Simulation summary

- Au2 Ca1 O4 (No. 88): PET-OMat-S (machine-learned potential) average lattice thermal conductivity at 300 K 7.817 W/mK, in-plane (⊥ c) lattice thermal conductivity at 300 K 7.861 W/mK, lattice thermal conductivity parallel to c (300 K) 7.730 W/mK, direction-averaged lattice contribution to the thermal conductivity at 300 K with every element isotopically pure 7.840 W/mK
- Cu4 Ga1 Zr1 (No. 216): r²SCAN density 8.363 g/cm³, average nearest-neighbour interatomic distance 2.582 Å, lattice parameter along the a axis 6.908 Å, Cu–neighbour distance averaged over the 6 closest atoms 2.442 Å
- Be3 Hg2 Se6 Zn1 (No. 156): r²SCAN (remark: without LO-TO splitting) highest-frequency Γ mode without LO–TO splitting 557 cm^-1
- Cd6SnO8 (Fm-3m): LC-ωPBE theoretical direct band gap 6.619 eV
- Ca1 Mg1 S2 (No. 123): PBEsol volume per atom 20.1 Å^3/atom
- rutile HfO2 (No. 136), +2% biaxial strain in the (001) plane, other dimensions held: LAK energy relative to the unstrained structure 12.96 meV per atom, ⟨σ_∥⟩ (tension positive) 8.882 GPa
- MoPt2-type VNi2, -2.4% biaxial strain in the (001) plane, other dimensions held: r²SCAN density of states N(E) averaged over approximately E_F ± 0.2 eV 0.743 states/eV per atom, mean carrier speed at the Fermi energy 3.898 10⁵ m/s, energy relative to the unstrained structure 23.63 meV per atom, ⟨σ_∥⟩ (tension positive) -15.20 GPa
- As1 O2 Y2 (No. 139): PBEsol formation energy -2.76 eV per atom
- MgSiPBi (I212121): PBEsol Debye temperature Θ_D from the average sound velocity 233.3 K
- Bi1 Co1 S4 (No. 12): vdW-DF2 volume per atom 23.1 Å^3/atom
- B2AsSb (P-4m2), +3% shear strain between [100] and [001]: DSH theoretical band-gap energy 1.28 eV
- Al2 In1 Sb3 (No. 44): PBEsol volume per atom 31.0 Å^3/atom
- Al2 As1 In2 P1 Sb2 (No. 42): MACE-MPA-0 (machine-learned potential) polycrystalline longitudinal sound velocity 4.373 km s⁻¹, polycrystalline transverse sound velocity 2.295 km s⁻¹, Debye temperature Θ_D from the average sound velocity 250.2 K
- Be2 Cd3 S4 Se1 (No. 8): PBEsol static dielectric constant κ 9.5
- C2 Mo1 N2 Nb3 (No. 25): HSE06 theoretical band-gap energy 0.00 eV
- Mg1 Se1 (No. 136), -0.8% biaxial strain in the (100) plane: M06 theoretical band-gap energy 4.42 eV [observed: unstrained Mg1 Se1 (zinc blende, F-43m): band gap = 4.05 eV (300 K)]